Computed values

Q: What does HSE06 on r²SCAN geometries give for an O atom (bonded to 3 In and 1 Zn; 3.81 Å from the defect) at an O vacancy holding one H (charge -1; as H on metal; the missing O was bonded to 4 In; nearest metals In at 1.9 Å, In at 2.0 Å, In at 2.5 Å, In at 2.7 Å and Ga at 3.6 Å) in low-density non-crystalline InGaZnO4 (mass density 5.53 g/cm³) (remark: such values missed their lab check; a learned potential made the glass; metals trap two of the electrons, and in HSE06 such forms are almost never as stable as charge +1; includes a lasting rearrangement of the glass)?
A: The ¹⁷O NMR quadrupolar coupling parameter C_Q is 1.16 MHz.